Simulation summary

Compound	System	Method	Remark	Electric quadrupole coupling constant C_Q of the ²H nucleus [MHz]	η (EFG)
indium gallium oxide (amorphous, 3 In per 1 Ga)	H atom (neighbours Ga at 1.66 Å (which has 4 O), In at 2.07 Å (5 O); nearest O at 2.39 and 2.69 Å; H at 2.10 Å) at an O vacancy holding two H (charge 0; as two H on metals; the missing O was bonded to 2 In and 2 Ga; nearest metals Ga at 2.1 Å, In at 2.1 Å, Ga at 2.2 Å, In at 2.5 Å and Ga at 3.3 Å)	DFT (r2SCAN)	such values missed their lab check, which had only other elements; a learned potential made the glass	0.049	0.49